{"compound": "YFe3", "space_group": "R-3m, no. 166", "method": "DFT (r2SCAN)", "intraband plasma frequency [eV]": 2.72, "RMS Fermi velocity [×10⁵ m/s]": 2.93, "product of electrical resistivity ρ and carrier mean free path λ [×10⁻¹⁶ Ω m²]": 25.1, "smallest intraband plasma frequency [eV]": 2.28, "maximum Drude plasma frequency [eV]": 2.92, "resistivity–mean free path product along the best axis [×10⁻¹⁶ Ω m²]": 23.3}
{"compound": "Nb3V2Ge3", "space_group": "P6_3/mcm, no. 193", "method": "DFT (r2SCAN)", "intraband plasma frequency [eV]": 2.04, "RMS Fermi velocity [×10⁵ m/s]": 2.09, "product of electrical resistivity ρ and carrier mean free path λ [×10⁻¹⁶ Ω m²]": 27.2, "smallest intraband plasma frequency [eV]": 1.83, "maximum Drude plasma frequency [eV]": 2.40, "resistivity–mean free path product along the best axis [×10⁻¹⁶ Ω m²]": 21.1}
{"compound": "Mg2Pt9Bi", "space_group": "P4/mmm, no. 123", "method": "DFT (r2SCAN)", "intraband plasma frequency [eV]": 3.74, "RMS Fermi velocity [×10⁵ m/s]": 3.73, "product of electrical resistivity ρ and carrier mean free path λ [×10⁻¹⁶ Ω m²]": 14.5, "smallest intraband plasma frequency [eV]": 2.73, "maximum Drude plasma frequency [eV]": 4.16, "resistivity–mean free path product along the best axis [×10⁻¹⁶ Ω m²]": 11.7}
{"compound": "Ba3BiPd2O9", "space_group": "C2/c, no. 15", "method": "DFT (r2SCAN)", "intraband plasma frequency [eV]": 1.31, "RMS Fermi velocity [×10⁵ m/s]": 1.82, "product of electrical resistivity ρ and carrier mean free path λ [×10⁻¹⁶ Ω m²]": 54.7, "smallest intraband plasma frequency [eV]": 1.12, "maximum Drude plasma frequency [eV]": 1.44, "resistivity–mean free path product along the best axis [×10⁻¹⁶ Ω m²]": 47.9}
{"compound": "Sr3LaAu4", "space_group": "Im-3m, no. 229", "method": "DFT (r2SCAN)", "intraband plasma frequency [eV]": 5.46, "RMS Fermi velocity [×10⁵ m/s]": 6.59, "product of electrical resistivity ρ and carrier mean free path λ [×10⁻¹⁶ Ω m²]": 11.3}
{"compound": "CePd2P2", "space_group": "I4/mmm", "method": "DFT (r2SCAN)", "intraband plasma frequency [eV]": 3.85, "RMS Fermi velocity [×10⁵ m/s]": 5.42, "product of electrical resistivity ρ and carrier mean free path λ [×10⁻¹⁶ Ω m²]": 18.6, "smallest intraband plasma frequency [eV]": 3.70, "maximum Drude plasma frequency [eV]": 4.12, "resistivity–mean free path product along the best axis [×10⁻¹⁶ Ω m²]": 18.3}
{"compound": "Sc3Ni8Ag", "space_group": "R3m", "method": "DFT (r2SCAN)", "intraband plasma frequency [eV]": 3.25, "RMS Fermi velocity [×10⁵ m/s]": 2.73, "product of electrical resistivity ρ and carrier mean free path λ [×10⁻¹⁶ Ω m²]": 13.3, "smallest intraband plasma frequency [eV]": 3.22, "maximum Drude plasma frequency [eV]": 3.26, "resistivity–mean free path product along the best axis [×10⁻¹⁶ Ω m²]": 13.2}
{"compound": "MgAu2Ge", "space_group": "P21/m", "method": "DFT (r2SCAN)", "intraband plasma frequency [eV]": 5.79, "RMS Fermi velocity [×10⁵ m/s]": 8.81, "product of electrical resistivity ρ and carrier mean free path λ [×10⁻¹⁶ Ω m²]": 13.4, "smallest intraband plasma frequency [eV]": 5.10, "maximum Drude plasma frequency [eV]": 6.38, "resistivity–mean free path product along the best axis [×10⁻¹⁶ Ω m²]": 11.0}
{"compound": "Pt12In3Sb", "space_group": "P4/mmm, no. 123", "method": "DFT (r2SCAN)", "intraband plasma frequency [eV]": 2.51, "RMS Fermi velocity [×10⁵ m/s]": 2.66, "product of electrical resistivity ρ and carrier mean free path λ [×10⁻¹⁶ Ω m²]": 22.6, "smallest intraband plasma frequency [eV]": 1.74, "maximum Drude plasma frequency [eV]": 2.81, "resistivity–mean free path product along the best axis [×10⁻¹⁶ Ω m²]": 18.5}
{"compound": "AcPd4Cd", "space_group": "F-43m", "method": "DFT (r2SCAN)", "intraband plasma frequency [eV]": 3.73, "RMS Fermi velocity [×10⁵ m/s]": 4.68, "product of electrical resistivity ρ and carrier mean free path λ [×10⁻¹⁶ Ω m²]": 17.1}
{"compound": "NiCrTe2", "space_group": "P2_1/c, no. 14", "method": "r2SCAN+rVV10", "intraband plasma frequency [eV]": 0.79, "RMS Fermi velocity [×10⁵ m/s]": 1.56, "product of electrical resistivity ρ and carrier mean free path λ [×10⁻¹⁶ Ω m²]": 139, "smallest intraband plasma frequency [eV]": 0.62, "maximum Drude plasma frequency [eV]": 0.96, "resistivity–mean free path product along the best axis [×10⁻¹⁶ Ω m²]": 99.7}
{"compound": "GeAs", "space_group": "I4mm, no. 107", "method": "DFT (r2SCAN)", "intraband plasma frequency [eV]": 7.93, "RMS Fermi velocity [×10⁵ m/s]": 14.5, "product of electrical resistivity ρ and carrier mean free path λ [×10⁻¹⁶ Ω m²]": 11.8, "smallest intraband plasma frequency [eV]": 2.80, "maximum Drude plasma frequency [eV]": 9.50, "resistivity–mean free path product along the best axis [×10⁻¹⁶ Ω m²]": 8.23}
{"compound": "Ba3Au4Ga2", "space_group": "C2/m, no. 12", "method": "DFT (r2SCAN)", "intraband plasma frequency [eV]": 3.43, "RMS Fermi velocity [×10⁵ m/s]": 4.61, "product of electrical resistivity ρ and carrier mean free path λ [×10⁻¹⁶ Ω m²]": 21.3, "smallest intraband plasma frequency [eV]": 2.94, "maximum Drude plasma frequency [eV]": 3.90, "resistivity–mean free path product along the best axis [×10⁻¹⁶ Ω m²]": 18.5}
{"compound": "BaMg2Ni", "space_group": "Cmcm, no. 63", "method": "DFT (r2SCAN)", "intraband plasma frequency [eV]": 3.51, "RMS Fermi velocity [×10⁵ m/s]": 4.26, "product of electrical resistivity ρ and carrier mean free path λ [×10⁻¹⁶ Ω m²]": 18.9, "smallest intraband plasma frequency [eV]": 2.75, "maximum Drude plasma frequency [eV]": 3.86, "resistivity–mean free path product along the best axis [×10⁻¹⁶ Ω m²]": 15.2}
{"compound": "Rh2NiSb", "space_group": "I4/mmm, no. 139", "method": "DFT (r2SCAN)", "intraband plasma frequency [eV]": 3.01, "RMS Fermi velocity [×10⁵ m/s]": 2.67, "product of electrical resistivity ρ and carrier mean free path λ [×10⁻¹⁶ Ω m²]": 17.8, "smallest intraband plasma frequency [eV]": 2.70, "maximum Drude plasma frequency [eV]": 3.55, "resistivity–mean free path product along the best axis [×10⁻¹⁶ Ω m²]": 15.4}
{"compound": "La3PdPt2Sn3", "space_group": "P-62m, no. 189", "method": "DFT (r2SCAN)", "intraband plasma frequency [eV]": 2.37, "RMS Fermi velocity [×10⁵ m/s]": 3.85, "product of electrical resistivity ρ and carrier mean free path λ [×10⁻¹⁶ Ω m²]": 36.1, "smallest intraband plasma frequency [eV]": 1.99, "maximum Drude plasma frequency [eV]": 2.97, "resistivity–mean free path product along the best axis [×10⁻¹⁶ Ω m²]": 22.8}
{"compound": "ordered BaIn1.5Ga2.5", "space_group": "P-4m2, no. 115", "method": "DFT (r2SCAN)", "intraband plasma frequency [eV]": 4.13, "RMS Fermi velocity [×10⁵ m/s]": 7.37, "product of electrical resistivity ρ and carrier mean free path λ [×10⁻¹⁶ Ω m²]": 23.3, "smallest intraband plasma frequency [eV]": 2.60, "maximum Drude plasma frequency [eV]": 4.72, "resistivity–mean free path product along the best axis [×10⁻¹⁶ Ω m²]": 18.4}
{"compound": "BaSr2CaZn", "space_group": "P4/mmm, no. 123", "method": "DFT (r2SCAN)", "intraband plasma frequency [eV]": 2.07, "RMS Fermi velocity [×10⁵ m/s]": 3.50, "product of electrical resistivity ρ and carrier mean free path λ [×10⁻¹⁶ Ω m²]": 43.4, "smallest intraband plasma frequency [eV]": 2.01, "maximum Drude plasma frequency [eV]": 2.11, "resistivity–mean free path product along the best axis [×10⁻¹⁶ Ω m²]": 41.5}
{"compound": "Rh3Bi2As2", "space_group": "P2_1/c, no. 14", "method": "DFT (r2SCAN)", "intraband plasma frequency [eV]": 2.91, "RMS Fermi velocity [×10⁵ m/s]": 3.18, "product of electrical resistivity ρ and carrier mean free path λ [×10⁻¹⁶ Ω m²]": 20.9, "smallest intraband plasma frequency [eV]": 2.30, "maximum Drude plasma frequency [eV]": 3.36, "resistivity–mean free path product along the best axis [×10⁻¹⁶ Ω m²]": 16.2}
{"compound": "CaCu9Cd2", "space_group": "P4/mbm, no. 127", "method": "DFT (r2SCAN)", "intraband plasma frequency [eV]": 5.64, "RMS Fermi velocity [×10⁵ m/s]": 6.91, "product of electrical resistivity ρ and carrier mean free path λ [×10⁻¹⁶ Ω m²]": 11.4, "smallest intraband plasma frequency [eV]": 5.03, "maximum Drude plasma frequency [eV]": 5.91, "resistivity–mean free path product along the best axis [×10⁻¹⁶ Ω m²]": 10.6}
{"compound": "ordered Ba0.5Sr0.5Cu2", "space_group": "Immm, no. 71", "method": "DFT (r2SCAN)", "intraband plasma frequency [eV]": 4.08, "RMS Fermi velocity [×10⁵ m/s]": 6.39, "product of electrical resistivity ρ and carrier mean free path λ [×10⁻¹⁶ Ω m²]": 19.6, "smallest intraband plasma frequency [eV]": 3.54, "maximum Drude plasma frequency [eV]": 4.42, "resistivity–mean free path product along the best axis [×10⁻¹⁶ Ω m²]": 16.8}
{"compound": "W2Mo", "space_group": "P-3m1", "method": "DFT (r2SCAN)", "intraband plasma frequency [eV]": 7.72, "RMS Fermi velocity [×10⁵ m/s]": 9.15, "product of electrical resistivity ρ and carrier mean free path λ [×10⁻¹⁶ Ω m²]": 7.92, "smallest intraband plasma frequency [eV]": 7.68, "maximum Drude plasma frequency [eV]": 7.81, "resistivity–mean free path product along the best axis [×10⁻¹⁶ Ω m²]": 7.78}
{"compound": "La2Ir4Ge3Sb", "space_group": "P-4m2, no. 115", "method": "DFT (r2SCAN)", "intraband plasma frequency [eV]": 3.55, "RMS Fermi velocity [×10⁵ m/s]": 5.17, "product of electrical resistivity ρ and carrier mean free path λ [×10⁻¹⁶ Ω m²]": 20.5, "smallest intraband plasma frequency [eV]": 1.41, "maximum Drude plasma frequency [eV]": 4.23, "resistivity–mean free path product along the best axis [×10⁻¹⁶ Ω m²]": 14.5}
{"compound": "Ti3Si4", "space_group": "Cmcm, no. 63", "method": "DFT (r2SCAN)", "intraband plasma frequency [eV]": 2.82, "RMS Fermi velocity [×10⁵ m/s]": 2.97, "product of electrical resistivity ρ and carrier mean free path λ [×10⁻¹⁶ Ω m²]": 20.6, "smallest intraband plasma frequency [eV]": 2.08, "maximum Drude plasma frequency [eV]": 3.48, "resistivity–mean free path product along the best axis [×10⁻¹⁶ Ω m²]": 14.2}
{"compound": "Y4GaC2S", "space_group": "P-6m2, no. 187", "method": "DFT (r2SCAN)", "intraband plasma frequency [eV]": 2.49, "RMS Fermi velocity [×10⁵ m/s]": 2.68, "product of electrical resistivity ρ and carrier mean free path λ [×10⁻¹⁶ Ω m²]": 38.9, "smallest intraband plasma frequency [eV]": 0.36, "maximum Drude plasma frequency [eV]": 3.04, "resistivity–mean free path product along the best axis [×10⁻¹⁶ Ω m²]": 27.4}
{"compound": "Zr3Pd4P4", "space_group": "Pm, no. 6", "method": "DFT (r2SCAN)", "intraband plasma frequency [eV]": 1.20, "RMS Fermi velocity [×10⁵ m/s]": 2.87, "product of electrical resistivity ρ and carrier mean free path λ [×10⁻¹⁶ Ω m²]": 107, "smallest intraband plasma frequency [eV]": 0.99, "maximum Drude plasma frequency [eV]": 1.44, "resistivity–mean free path product along the best axis [×10⁻¹⁶ Ω m²]": 84.7}
{"compound": "ScIrSi", "space_group": "P-62m, no. 189", "method": "DFT (r2SCAN)", "intraband plasma frequency [eV]": 4.35, "RMS Fermi velocity [×10⁵ m/s]": 6.67, "product of electrical resistivity ρ and carrier mean free path λ [×10⁻¹⁶ Ω m²]": 18.0, "smallest intraband plasma frequency [eV]": 1.97, "maximum Drude plasma frequency [eV]": 7.01, "resistivity–mean free path product along the best axis [×10⁻¹⁶ Ω m²]": 7.42}
{"compound": "TaIr2Zn", "space_group": "I4/mmm", "method": "DFT (r2SCAN)", "intraband plasma frequency [eV]": 5.61, "RMS Fermi velocity [×10⁵ m/s]": 8.37, "product of electrical resistivity ρ and carrier mean free path λ [×10⁻¹⁶ Ω m²]": 13.2, "smallest intraband plasma frequency [eV]": 2.99, "maximum Drude plasma frequency [eV]": 8.75, "resistivity–mean free path product along the best axis [×10⁻¹⁶ Ω m²]": 5.56}
{"compound": "Mg3Ni7B2", "space_group": "R-3m, no. 166", "method": "DFT (r2SCAN)", "intraband plasma frequency [eV]": 3.19, "RMS Fermi velocity [×10⁵ m/s]": 3.27, "product of electrical resistivity ρ and carrier mean free path λ [×10⁻¹⁶ Ω m²]": 18.1, "smallest intraband plasma frequency [eV]": 2.91, "maximum Drude plasma frequency [eV]": 3.68, "resistivity–mean free path product along the best axis [×10⁻¹⁶ Ω m²]": 14.4}
{"compound": "TmCo12B6", "space_group": "R-3m, no. 166", "method": "DFT (r2SCAN)", "intraband plasma frequency [eV]": 2.81, "RMS Fermi velocity [×10⁵ m/s]": 2.20, "product of electrical resistivity ρ and carrier mean free path λ [×10⁻¹⁶ Ω m²]": 16.4, "smallest intraband plasma frequency [eV]": 2.52, "maximum Drude plasma frequency [eV]": 2.94, "resistivity–mean free path product along the best axis [×10⁻¹⁶ Ω m²]": 16.3}
{"compound": "LaPd2SnSb", "space_group": "P4/nmm, no. 129", "method": "DFT (r2SCAN)", "intraband plasma frequency [eV]": 4.40, "RMS Fermi velocity [×10⁵ m/s]": 6.46, "product of electrical resistivity ρ and carrier mean free path λ [×10⁻¹⁶ Ω m²]": 17.5, "smallest intraband plasma frequency [eV]": 3.66, "maximum Drude plasma frequency [eV]": 4.73, "resistivity–mean free path product along the best axis [×10⁻¹⁶ Ω m²]": 15.1}
{"compound": "Sc6C2PS3", "space_group": "C2/m, no. 12", "method": "DFT (r2SCAN)", "intraband plasma frequency [eV]": 3.17, "RMS Fermi velocity [×10⁵ m/s]": 5.83, "product of electrical resistivity ρ and carrier mean free path λ [×10⁻¹⁶ Ω m²]": 29.3, "smallest intraband plasma frequency [eV]": 2.89, "maximum Drude plasma frequency [eV]": 3.39, "resistivity–mean free path product along the best axis [×10⁻¹⁶ Ω m²]": 26.0}